| Formula | Symmetry | Case | Functional | Theoretical band gap E_g [eV] | experimental value |
|---|---|---|---|---|---|
| Mg3Nb2O8 | C2/m | - | WC | 4.32 | - |
| Au2Al | C2/c | - | TM | 0.00 | Au2Al (phase not stated): band gap = 0 eV (metallic, no gap) |
| Sc4In4Te7Se | R3m | - | r2SCANh | 0.21 | - |
| Mg2ScPd3 | P4/mmm | - | M06-SX | 0.00 | - |
| Hg3ZnSTe3 | R3m | - | TPSSh | 0.48 | - |
| YCd3 | Cmcm | external pressure of 2 GPa | r2SCAN+SOC | 0.00 | - |
| In3Se2S | P3m1 | - | HSE06+D3(BJ) | 1.26 | - |
| BaNiSn2 | Cmcm | - | HSE | 0.00 | - |